Calculated properties

According to PET-OMat-S (machine-learned potential), monoclinic Ge4STeSe2 (space group Pm) (remark: doubtful: it includes the strain energy of another functional's geometry) has a formation energy referenced to the Pm phases of Ge4SSe3 and Ge4STe3 of 12.37 meV/atom.